First-principles data

compound  space group  functional  remark  heat of formation [eV/atom]
Sc2Ge2Se5  P-3m1, #164  PBE  doubtful: it includes the strain energy of another functional's geometry  -1.03
Co3Ge2  P-6m2, #187  PBEsol  -  -0.17
RbLaMn4As4  C2/m, #12  MACE-MPA-0 (machine-learned potential)  -  -0.49
TiIn  P4/mmm, #123  PW91  -  -0.16